[PET-OMAD-S (machine-learned potential)] Ag5Pt3 (R-3m, #166): Voigt–Reuss–Hill shear modulus = 52.85 GPa, Young's modulus (Voigt–Reuss–Hill average) = 143.3 GPa, C11 = 272.7 GPa, C12 = 131.5 GPa, C13 = 109.0 GPa, C33 = 249.6 GPa
[MACE-MPA-0 (machine-learned potential)] InAu9Sb2 (P-3m1, #164): Voigt–Reuss–Hill shear modulus = 3.76 GPa, Young's modulus (Voigt–Reuss–Hill average) = 11.14 GPa, C11 = 106.1 GPa, C12 = 99.92 GPa, C13 = 107.1 GPa, C33 = 114.9 GPa
[PET-OMat-S (machine-learned potential)] GaNa3I4 (I4/mmm, #139): Voigt–Reuss–Hill shear modulus = 8.35 GPa, Young's modulus (Voigt–Reuss–Hill average) = 21.30 GPa, C11 = 32.83 GPa, C12 = 6.88 GPa, C13 = 7.35 GPa, C33 = 32.87 GPa
[PET-OMat-S (machine-learned potential)] Ga3CuMg2 (Pmm2, #25): Voigt–Reuss–Hill shear modulus = 10.00 GPa, Young's modulus (Voigt–Reuss–Hill average) = 28.38 GPa, Poisson's ratio from the Hill-averaged bulk and shear moduli = 0.419, polycrystalline longitudinal elastic wave velocity vl = 3.777 km/s, polycrystalline transverse sound velocity = 1.409 km/s, Debye temperature derived from elastic moduli = 182.8 K
[PET-OMat-S (machine-learned potential)] InAuNiSn (P3m1): Voigt–Reuss–Hill shear modulus = 28.72 GPa, Young's modulus (Voigt–Reuss–Hill average) = 77.53 GPa, C11 = 111.7 GPa, C12 = 75.23 GPa, C13 = 58.85 GPa, C33 = 169.4 GPa
[PET-OMat-S (machine-learned potential)] CaNiSi (P4/nmm): Voigt–Reuss–Hill shear modulus = 32.47 GPa, Young's modulus (Voigt–Reuss–Hill average) = 82.14 GPa, C11 = 129.2 GPa, C12 = 17.65 GPa, C13 = 44.50 GPa, C33 = 65.64 GPa
[DFT (PBEsol)] barium orthothiosilicate (Ba2SiS4) (P21/m, #11): Voigt–Reuss–Hill shear modulus = 18.36 GPa, Young's modulus (Voigt–Reuss–Hill average) = 46.37 GPa, Poisson's ratio from the Hill-averaged bulk and shear moduli = 0.263, polycrystalline longitudinal elastic wave velocity vl = 3.808 km/s, polycrystalline transverse sound velocity = 2.160 km/s, Debye temperature derived from elastic moduli = 241.4 K
[MACE-MPA-0 (machine-learned potential)] TaNi5 (Cmmm): Voigt–Reuss–Hill shear modulus = 96.86 GPa, Young's modulus (Voigt–Reuss–Hill average) = 252.2 GPa, Poisson's ratio from the Hill-averaged bulk and shear moduli = 0.302, polycrystalline longitudinal elastic wave velocity vl = 5.571 km/s, polycrystalline transverse sound velocity = 2.967 km/s, Debye temperature derived from elastic moduli = 431.9 K
[PET-OMAD-S (machine-learned potential)] α-AgGaO2 (R-3m): Voigt–Reuss–Hill shear modulus = 45.75 GPa, Young's modulus (Voigt–Reuss–Hill average) = 124.4 GPa, highest Gamma-point phonon wavenumber of the calculated cell = 639.8 cm⁻¹, Poisson's ratio from the Hill-averaged bulk and shear moduli = 0.359
[PET-OMAD-S (machine-learned potential)] RhNb3 (Fm-3m, #225): Voigt–Reuss–Hill shear modulus = 72.14 GPa, Young's modulus (Voigt–Reuss–Hill average) = 192.3 GPa, energy per atom referenced to the Pm-3n structure = 58.45 meV atom⁻¹, Poisson's ratio from the Hill-averaged bulk and shear moduli = 0.333, polycrystalline longitudinal elastic wave velocity vl = 5.464 km/s, polycrystalline transverse sound velocity = 2.733 km/s
[PET-OMAD-S+D3(BJ) (machine-learned potential)] Cd2PbZnSe4 (I-42m): Voigt–Reuss–Hill shear modulus = 4.75 GPa, Young's modulus (Voigt–Reuss–Hill average) = 13.81 GPa, C11 = 64.14 GPa, C12 = 48.38 GPa, C13 = 44.66 GPa, C33 = 46.99 GPa
[MACE-MPA-0 (machine-learned potential)] NbTaTi2N4 (I4/mmm, #139): Voigt–Reuss–Hill shear modulus = 104.2 GPa, Young's modulus (Voigt–Reuss–Hill average) = 277.5 GPa, C11 = 575.6 GPa, C12 = 121.1 GPa, C13 = 118.5 GPa, C33 = 599.4 GPa
[PET-OMat-S (machine-learned potential)] Ni2IrRuSi8 (P4/mmm, #123): Voigt–Reuss–Hill shear modulus = 44.41 GPa, Young's modulus (Voigt–Reuss–Hill average) = 121.5 GPa, C11 = 188.8 GPa, C12 = 129.5 GPa, C13 = 134.1 GPa, C33 = 209.0 GPa
[r2SCAN meta-GGA] Zn6CdSe7 (R3m, #160): Voigt–Reuss–Hill shear modulus = 26.74 GPa, Young's modulus (Voigt–Reuss–Hill average) = 70.21 GPa, C11 = 103.9 GPa, C12 = 43.38 GPa, C13 = 37.90 GPa
[HSE06+D3(BJ)] Al2InSeS2 (C2/m, #12): Voigt–Reuss–Hill shear modulus = 16.63 GPa, Young's modulus (Voigt–Reuss–Hill average) = 42.46 GPa, highest Gamma-point phonon wavenumber of the calculated cell = 487.9 cm⁻¹, excess enthalpy over a mechanical mixture of C2/m InAl2S3 and C2/m InAl2Se3 = -4.164 meV atom⁻¹, Poisson's ratio from the Hill-averaged bulk and shear moduli = 0.276
[PET-OMat-S (machine-learned potential)] AlNiHf4 (I422, #97): Voigt–Reuss–Hill shear modulus = 24.23 GPa, Young's modulus (Voigt–Reuss–Hill average) = 67.70 GPa, C11 = 147.7 GPa, C12 = 103.9 GPa, C13 = 90.25 GPa, C33 = 127.5 GPa
[PET-OMat-S (machine-learned potential)] Ba2ZnO3 (Cmc21): Voigt–Reuss–Hill shear modulus = 24.52 GPa, Young's modulus (Voigt–Reuss–Hill average) = 64.57 GPa, Poisson's ratio from the Hill-averaged bulk and shear moduli = 0.317, polycrystalline longitudinal elastic wave velocity vl = 4.037 km/s, polycrystalline transverse sound velocity = 2.091 km/s, Debye temperature derived from elastic moduli = 260.5 K
[DFT (PBEsol)] Hg5S3Se2 (R3m, #160): Voigt–Reuss–Hill shear modulus = 15.01 GPa, Young's modulus (Voigt–Reuss–Hill average) = 41.34 GPa, C11 = 77.34 GPa, C12 = 49.25 GPa, C13 = 40.64 GPa, C33 = 88.55 GPa
[PET-OMat-S (machine-learned potential)] Sn2Si3Ge3 (Cm, #8): Voigt–Reuss–Hill shear modulus = 38.51 GPa, Young's modulus (Voigt–Reuss–Hill average) = 94.29 GPa, highest Gamma-point phonon wavenumber of the calculated cell = 361.4 cm⁻¹, excess enthalpy over a mechanical mixture of Imm2 SnSi3 and Imm2 SnGe3 = 17.38 meV atom⁻¹, Poisson's ratio from the Hill-averaged bulk and shear moduli = 0.224, HV (empirical estimate) = 5.815 GPa
[SevenNet-0 (machine-learned potential)] SnCaO2 (Pmmn, #59): Voigt–Reuss–Hill shear modulus = 12.60 GPa, Young's modulus (Voigt–Reuss–Hill average) = 33.03 GPa, Poisson's ratio from the Hill-averaged bulk and shear moduli = 0.310, polycrystalline longitudinal elastic wave velocity vl = 3.426 km/s, polycrystalline transverse sound velocity = 1.797 km/s, Debye temperature derived from elastic moduli = 219.4 K
[SevenNet-0 (machine-learned potential)] Sc4Se4TeS (C2/m, #12): Voigt–Reuss–Hill shear modulus = 22.90 GPa, Young's modulus (Voigt–Reuss–Hill average) = 57.61 GPa, highest Gamma-point phonon wavenumber of the calculated cell = 243.9 cm⁻¹, excess enthalpy over a mechanical mixture of Immm Sc2Se2Te and Immm Sc2Se2S = 20.52 meV atom⁻¹, Poisson's ratio from the Hill-averaged bulk and shear moduli = 0.258, polycrystalline longitudinal elastic wave velocity vl = 4.044 km/s
[PBEsol+D3(BJ)] Li3NaO2 (Pn-3m, #224): Voigt–Reuss–Hill shear modulus = 26.85 GPa, Young's modulus (Voigt–Reuss–Hill average) = 72.20 GPa, highest Gamma-point phonon wavenumber of the calculated cell = 619.7 cm⁻¹, Poisson's ratio from the Hill-averaged bulk and shear moduli = 0.344
[PET-OMat-S (machine-learned potential)] PbCaAgNaCl6 (R3, #146): Voigt–Reuss–Hill shear modulus = 7.77 GPa, Young's modulus (Voigt–Reuss–Hill average) = 21.23 GPa, C11 = 37.49 GPa, C12 = 21.74 GPa, C13 = 21.37 GPa, C33 = 33.89 GPa
[SevenNet-0+D3(BJ) (machine-learned potential)] ScLu3S4F4 (I4mm, #107): Voigt–Reuss–Hill shear modulus = 48.20 GPa, Young's modulus (Voigt–Reuss–Hill average) = 126.8 GPa, highest Gamma-point phonon wavenumber of the calculated cell = 393.4 cm⁻¹, excess enthalpy over a mechanical mixture of P4/nmm ScSF and P4/nmm LuSF = -1.653 meV atom⁻¹, Poisson's ratio from the Hill-averaged bulk and shear moduli = 0.316, polycrystalline longitudinal elastic wave velocity vl = 4.953 km/s